Formula  Case  Theory  Remark  Carbon 1s ionisation energy referred to the adsorbate-free surface's vacuum level after calibration against a single measured line [eV]
low-cristobalite SiO2 (101) facet terminated by single silanols at 4.9/nm²  C atom (in a molecule with no bond to the surface; bonded to H and 2 C) of intact adsorbed 2,2,6,6-tetramethyl-3,5-heptanedione (enol), surface coverage 0.61 nm⁻²  HSE06 ΔSCF on r2SCAN+rVV10 geometries  its lab check passed, but had no case like this  290.22